First-principles data

Formula; Space group; Functional; Remark; net magnetic moment μ [μ_B/atom]
Pt2Sb; #140; r2SCAN; -; 0.00
BaCdAu2(CN)6; #1; PBEsol; -; 0.00
Si2H6S; #102; r2SCAN+D4; -; 0.00
Pd4S; I41/amd; r2SCAN+rVV10; -; 0.00
BaCuFeSe3; #40; r2SCAN; -; 0.00
LaNi3; #166; PBEsol; -; 0.00
RbCuF4; #140; PBE; -; 0.00
DyPt2ZnSi; #129; PBE; 4f moments left out; 0.00